Computed values

formula  symmetry  case  theory  result
nickel monoaluminide (NiAl)  P3m1, #156  (11-20) surface, 6.8-Å-thick slab  DFT (PBEsol)  surface energy per unit area 1.56 J m⁻²
A15 triniobium aluminide  Pm-3n, #223  bismuth incorporated on the niobium sublattice (Bi_Nb), 1/24 substitution  DFT (PBEsol)  substitution energy 0.52 eV
AgBaSF  P4/nmm, #129  (100) surface, 12.6-Å-thick slab  r2SCAN meta-GGA  calculated lowest direct bandgap 1.744 eV
AuPd5As  P4/mmm, #123  neutral arsenic vacancy (V_As), 28 atoms per supercell  DFT (PBEsol)  electronic density of states near the Fermi level (within about 0.4 eV) 0.785 states/eV per atom